Q: What does rev-vdW-DF2 give for NH3_ad on the iridium (211) facet already bearing Cp ligands at a surface density of 1.6 nm⁻² (cell cross-section 1.82 nm^2) (remark: this method missed its lab check on clean surfaces)?
A: The surface binding energy of the adsorbate, E_b (negative if bound) is -1.19 eV.

Q: What does rev-vdW-DF2 give for Al(CH3)3 on Cl/Mo(321) at an Cl precoverage of 7.2 atoms/nm² (cell cross-section 1.11 nm^2) (remark: this method missed its lab check on clean surfaces; an adsorbed state may be short-lived)?
A: The surface binding energy of the adsorbate, E_b (negative if bound) is -0.62 eV and the change in adsorption energy relative to the clean surface (positive = weaker binding) is 1.85 eV.

Task: estimate the optB88-vdW//rev-vdW-DF2 result for CH3C(CH3)C(CH3)CH3(ads) on RuAl(110) with Al/Ru termination (remark: the same calculation in rev-vdW-DF2 missed its lab check).
Answer: surface binding energy of the adsorbate, E_b (negative if bound) -1.16 eV and energy of formation from CH4(g) and H2(g) 3.31 eV

Task: estimate the RPBE//rev-vdW-DF2 result for N2 adsorbed on Ru(0001) precovered with 1.9 (MeCp) per nm² (1.59 nm² cell) (remark: the same calculation in rev-vdW-DF2 missed its lab check on clean surfaces).
Answer: surface binding energy of the adsorbate, E_b (negative if bound) -0.22 eV

Task: estimate the HSE06-D3//r²SCAN+rVV10 result for Hf(NMe2)4 adsorbed on bare tetragonal SrTiO3(001), SrO-ended (molecular adsorption, coverage 0.83 nm⁻²) (remark: not checked against measurements; the real surface's reconstruction is left out).
Answer: adsorption energy, negative when adsorption is favourable -3.45 eV

Q: What does rev-vdW-DF2//r²SCAN+rVV10 give for WCl5 bound to hydroxylated bixbyite-phase In2O3(111), areal density of bridging OH 3.4/nm² (molecular adsorption, coverage 0.56 nm⁻²) (remark: not checked against measurements; the gap nearly closes, so it's sensitive to the cell and method; a bond of the surface opens)?
A: The adsorption energy, negative when adsorption is favourable is -3.19 eV.

Task: estimate the HSE06-D3//r²SCAN+rVV10 result for NF3 adsorbed at the a-HfO2 surface with an F density of 6.7 per nm² (molecular adsorption, coverage 0.84 nm⁻²) (remark: not checked against measurements; one small patch, and a learned potential made the glass; the surface is metastable, as it has a lower form; at best metastable, as a reacted form is lower in r2SCAN+rVV10).
Answer: adsorption energy, negative when adsorption is favourable -0.40 eV

Task: estimate the ωB97M-V//r²SCAN+rVV10 result for CHF3 on α-cristobalite SiO2 (101) with 4.9 F per square nanometre (molecular adsorption, coverage 0.61 nm⁻²) (remark: not checked against measurements).
Answer: adsorption energy, negative when adsorption is favourable -0.26 eV

Task: estimate the r²SCAN+rVV10//rev-vdW-DF2 result for Ni(iPr-amd)2 adsorbed on Al-terminated Ni2Al3(10-11) (iPr-amd: N,N'-diisopropylacetamidinate) (remark: the same calculation in rev-vdW-DF2 missed its lab check; some starts fell apart, so it may be short-lived).
Answer: surface binding energy of the adsorbate, E_b (negative if bound) -5.25 eV and formation energy taking Ni(s), CH4(g), NH3(g) and H2(g) as the reference states 11.59 eV

Q: What does optB88-vdW//rev-vdW-DF2 give for AlCl on the Al/Co-terminated (110) surface of CoAl at an initial P coverage of 5.5 atoms nm⁻² (cell cross-section 0.91 nm^2) (remark: the same calculation in rev-vdW-DF2 missed its lab check on clean surfaces)?
A: The surface binding energy of the adsorbate, E_b (negative if bound) is -2.75 eV and the change in adsorption energy relative to the clean surface (positive = weaker binding) is 0.17 eV.

Task: estimate the RPBE//rev-vdW-DF2 result for atomic Cl adsorbed on Co/Si-terminated CoSi(100) precovered with 3.2 Me-amd per nm² (1.56 nm² cell, Me-amd: N,N'-dimethylacetamidinate) (remark: the same calculation in rev-vdW-DF2 missed its lab check on clean surfaces; the layer rearranges into a lower form than its reference).
Answer: surface binding energy of the adsorbate, E_b (negative if bound) -2.84 eV

Task: estimate the RPBE-D3//r²SCAN+rVV10 result for TaCl5 adsorbed on bare wurtzite-phase ZnO(10-10) (molecular adsorption, coverage 0.75 nm⁻²) (remark: not checked against measurements; at best metastable, as a reacted form is lower in r2SCAN+rVV10; a bond of the surface opens).
Answer: adsorption energy, negative when adsorption is favourable -3.34 eV

Q: What does HSE06-D3//r²SCAN+rVV10 give for BCl3 adsorbed on 4H-SiC(000-1), with one H on each top C atom (coverage 1.02 per nm², intact) (remark: not checked against measurements)?
A: The adsorption energy, negative when adsorption is favourable is -0.44 eV.

Task: estimate the RPBE-D3//r²SCAN+rVV10 result for SiMe3(NMe2) adsorbed on bare α-Al2O3(1-102) (molecular adsorption, coverage 0.82 nm⁻²) (remark: not checked against measurements).
Answer: adsorption energy, negative when adsorption is favourable -1.61 eV

Q: What does r²SCAN+rVV10 give for ruthenocene adsorbed on bare InAs (110) (molecular adsorption, coverage 0.64 nm⁻²) (remark: this method missed its lab check)?
A: The adsorption energy, negative when adsorption is favourable is -0.76 eV.

Task: estimate the ωB97M-V//r²SCAN+rVV10 result for AlMe2(OiPr) adsorbed on Si(111), with one Cl on each top Si atom (molecular adsorption, coverage 0.87 nm⁻²) (remark: not checked against measurements; counts from the monomer, though the vapour can be largely dimers; at best metastable, as a reacted form is lower in r2SCAN+rVV10).
Answer: adsorption energy, negative when adsorption is favourable -0.55 eV

Task: estimate the r²SCAN+rVV10//rev-vdW-DF2 result for SiCl4 adsorbed on a silicon-terminated NbSi2(10-12) slab precovered with 16.3 fluorine atoms per nm² (cell cross-section 1.53 nm^2) (remark: the same calculation in rev-vdW-DF2 missed its lab check on clean surfaces; the surface itself rearranges; the layer rearranges into a lower form than its reference; the layer has a lower arrangement that the search missed; may include a further rebuilding of the surface).
Answer: surface binding energy of the adsorbate, E_b (negative if bound) -0.37 eV and change in adsorption energy relative to the clean surface (positive = weaker binding) 0.05 eV

Q: What does optB88-vdW//rev-vdW-DF2 give for Si2H6 adsorbed on Si-terminated PtSi(011) (axes b < a < c) precovered with 3.8 CH3 per nm² (cell cross-section 1.58 nm^2) (remark: the same calculation in rev-vdW-DF2 missed its lab check on clean surfaces)?
A: The surface binding energy of the adsorbate, E_b (negative if bound) is -0.55 eV and the change in adsorption energy relative to the clean surface (positive = weaker binding) is -0.11 eV.

Task: estimate the ωB97M-V//r²SCAN+rVV10 result for SiMe3(NMe2) adsorbed on Ge(110), with one H on each top Ge atom (molecular adsorption, coverage 0.74 nm⁻²) (remark: not checked against measurements).
Answer: adsorption energy, negative when adsorption is favourable -0.50 eV

Task: estimate the HSE06-D3//r²SCAN+rVV10 result for HNMe2 adsorbed on bare β-Si3N4(10-10) (molecular adsorption, coverage 0.76 nm⁻²) (remark: not checked against measurements; a bond of the surface opens).
Answer: adsorption energy, negative when adsorption is favourable -2.86 eV

Task: estimate the r²SCAN+rVV10 result for WCl5 on W(110) bearing a (2×1) half layer of O at threefold sites (molecular adsorption, coverage 0.88 nm⁻²) (remark: not checked against measurements; partly dissociated, with a bond stretched by over 18%; at best metastable, as a reacted form is lower in r2SCAN+rVV10).
Answer: adsorption energy, negative when adsorption is favourable -2.23 eV

Q: What does optB88-vdW//rev-vdW-DF2 give for CpH adsorbed on Al/Cu-terminated θ-CuAl2(101) (remark: the same calculation in rev-vdW-DF2 missed its lab check)?
A: The surface binding energy of the adsorbate, E_b (negative if bound) is -0.69 eV and the energy of formation from CH4(g) and H2(g) is 5.29 eV.

Q: What does optB88-vdW//rev-vdW-DF2 give for HI adsorbed on Rh(111) precovered with 1.9 acac per nm² (1.57 nm² cell, acac: acetylacetonate) (remark: the same calculation in rev-vdW-DF2 missed its lab check on clean surfaces)?
A: The surface binding energy of the adsorbate, E_b (negative if bound) is -0.69 eV.

Task: estimate the ωB97M-V//r²SCAN+rVV10 result for HBr on clean, adsorbate-free zinc-blende ZnS(110) (molecular adsorption, coverage 0.82 nm⁻²) (remark: the same calculation in r2SCAN+rVV10 missed its lab check; at best metastable, as a reacted form is lower in r2SCAN+rVV10).
Answer: adsorption energy, negative when adsorption is favourable -0.43 eV